Computed values

When the Zn(OH)(H2O)2-SH + Br2 reaction in water (Zn–S bond oxidation, cluster model of ZnS) (3 further explicit waters, etchant at 1 mol/L, multistep oxidation) is calculated with PBE0-D3(BJ)/SMD//B3LYP-D4 (remark: this method missed its lab check; the metal has fewer neighbors than in many solids, so may react far more easily than its film; the metal may hold too few waters; ωB97M-V's barriers on metals are below measured ones), the Gibbs energy barrier at 25 °C (largest rise from the reactants or any minimum reached first) is 50.8 kJ/mol and the log10 of the Eyring rate per bond in s⁻¹ (25 °C, 1 mol/L of etchant) is 3.9. We ran HISS on interstitial N near the interface of SiO2 on Si3N4 (1.1 Å into the amorphous SiO2 from interface 2, bonded to 1 N + 1 Si at charge +1, bonded to 3 Si at charge -3) (remark: one site in one model; includes a wider rearrangement of the stack; the defect moves or rebonds away from this site; not converged with the cell's size; an unsure charge correction; the same calculation in HSE06 missed its lab check) and found that its transition level above valence band of amorphous Si3N4 (-1/-3) is 3.28 eV. When an Y-on-Ti substitution in tausonite (O3SrTi) is calculated with DD-RSH-CAM (remark: set by a bond between the host's own atoms, which hardly bind the guest; this method missed its lab check), the transition level above valence band (+1/-1) is 1.11 eV and the transition level below conduction band (+1/-1) is 3.15 eV. When an N atom (in C12H30HfN3; bonded to 2 C and Hf; one of 3 alike) of the adsorbed product of the step O-H* + Hf(NEt2)4 → O-Hf(NEt2)3* + HNEt2 on α-cristobalite SiO2(101) slab with single (Q3) silanols at a coverage of 4.9 nm⁻² (coverage 0.61 per nm²) is calculated with PBEsol ΔSCF on r2SCAN+rVV10 geometries (remark: not checked against measurements; the product may have lower forms), the core-level N 1s binding-energy shift (relative to N bonded to 2 C and Hf in gaseous Hf(NEt2)4) is 0.21 eV. We ran binary-encounter-Bethe (BEB) theory on Hartree-Fock orbitals with an ωB97M-V threshold on gaseous SiHI2 (name: diiodosilyl radical) (remark: this method missed its lab check) and found that its peak total electron-impact ionization cross section is 14.1 Å². When the reaction HCOOH* → COOH* + H* on Ru(10-15) precovered with 0.6 p-cymene per nm² (1.69 nm² cell, cymene: p-cymene) is calculated with optB88-vdW//rev-vdW-DF2 (remark: the same calculation in rev-vdW-DF2 missed its lab check on clean surfaces' barriers; the search may have missed a lower arrangement of the layer), the reverse activation barrier from the separately adsorbed products is 0.98 eV. When the reaction Hf(NH2)I3* → Hf(NH2)I2* + I* on Hf/N-terminated HfN(100) is calculated with harmonic transition-state theory on r2SCAN+rVV10//rev-vdW-DF2 (remark: the same calculation in rev-vdW-DF2 missed its lab check on barriers), the log10 of the forward rate constant in s⁻¹ (200 °C) is 7.1, the log10 of the forward rate constant in s⁻¹ (300 °C) is 8.1, the log10 of the forward rate constant in s⁻¹ (400 °C) is 8.8 and the log10 of the backward rate constant in s⁻¹ (300 °C, per site at unit coverages) is 11.2. When interstitial Ru in AlAs8Ga7 in F-43m, No. 216 (an ordered alloy) is calculated with DD-RSH-CAM, the distance from the Ru atom to its nearest neighbour, Ga (charge +2) is 2.59 Å, the distance from the Ru atom to its nearest neighbour, Al (charge +1) is 2.56 Å and the distance from the Ru atom to its nearest neighbour, Al (charge 0) is 2.52 Å. We ran r2SCAN meta-GGA on a Ni-on-Hf substitution in monoclinic HfO2 (charge -2, 2 unpaired electrons) and found that its distance from Ni to O (the nearest O) is 1.96 Å, its stretching force constant between Ni and O (the nearest O) is 5.9 eV/Å², its distance from Ni to O (the 2nd nearest O) is 2.04 Å, its stretching force constant between Ni and O (the 2nd nearest O) is 3.5 eV/Å², its distance from Ni to O (the 3rd nearest O) is 2.08 Å and its stretching force constant between Ni and O (the 3rd nearest O) is 1.4 eV/Å². When oxidation of the Ge-Ge bond of cluster-model germanium, GeH2(OH)-GeH3, by H2O2 with added HF in water (3 further explicit waters, etchant at 1 mol/L, its parts already together, multistep oxidation) is calculated with ωB97M-V/SMD//B3LYP-D4 (remark: this method missed its lab check; no saddle was found, so a constrained structure stands in for it), the Gibbs energy of the first transition state relative to the separated reactants (Ge-O forms and H transfer, 25 °C) is 62.4 kJ/mol. When the complex formed by a Ge-on-La substitution and a F-on-O substitution in hexagonal La2O3 in P-3m1, No. 164 (in its lowest form at each charge) is calculated with DD-r2SCAN (remark: not checked against measurements), the relaxation volume (charge 0) is 4.0 Å³, the slope of the formation energy with tensile biaxial strain in the (001) plane (charge 0) is 36 meV/%, the slope of the formation energy with tensile strain under uniaxial stress along [100] (charge 0, minimum over orientations) is -3 meV/% and the slope of the formation energy with tensile strain under uniaxial stress along [100] (charge 0, maximum over orientations) is 16 meV/%. We ran r2SCAN meta-GGA on a Ga atom (bonded to 4 O; 2.86 Å from the defect) at interstitial H (charge -1; as H on metal; nearest metals Zn at 1.7 Å, Zn at 1.7 Å, Ga at 2.9 Å, Zn at 3.1 Å and Ga at 3.4 Å) in amorphous indium gallium zinc oxide with an atomic ratio of In:Ga:Zn = 1:3:6 (remark: not checked against measurements; a learned potential made the glass; usually not the lowest form at this charge; without the cell's charged background, about 0.2 eV higher per unit of positive charge; with the core hole its sign may differ) and found that its initial-state Ga 1s binding-energy shift (relative to its element's mean in the defect-free film) is 0.00 eV and its initial-state Ga 1s binding-energy shift (relative to the same atom without the defect) is -0.02 eV. We ran r2SCAN+rVV10 on the etch step (*Ge)GeH2Cl + H2O(g) → *GeH + GeH2Cl(OH)(g) (H2O breaking the last Ge-Ge back bond) on (111)-oriented germanium in which every top surface atom carries one H atom (1.25 nm² cell) and found that its length of the new Ge-H bond in the product is 1.54 Å. When a Zn-on-Be substitution in wurtzite BeO in P63mc, No. 186 (neutral) is calculated with PBEsol (partly with r2SCAN force constants) + T-matrix (remark: not checked against measurements), the lowest resonant phonon-scattering frequency (sharp or broad, from the scattering phase shifts) is 4.7 THz. We ran r2SCAN meta-GGA on a regular Ga atom (as a self-trapping site) near the interface of amorphous SiO2 on amorphous InGaZnO4 (5.4 Å into the amorphous InGaZnO4 from interface 1, at a site bonded to 4 O, Fermi level at the VBM of amorphous InGaZnO4) (remark: one site in one model; not checked against measurements) and found that its formation energy from the neutral site as built (charge 0) is 0.00 eV. When the band of the Ge-H stretch of GeH bonded to three Si (one mode per cell) at the reacting site after the step H2O(g) → OH* + H* (at the two atoms of one dimer (bare Si and bare Ge)) on otherwise H-covered Si(001)-2×1 (2.4 nm² cell) is calculated with r2SCAN+rVV10 (remark: the product may have lower forms), the mean length of the stretching bonds is 1.537 Å and the Cartesian force constant between the bond's two atoms (along the bond) is 15.2 eV/Å².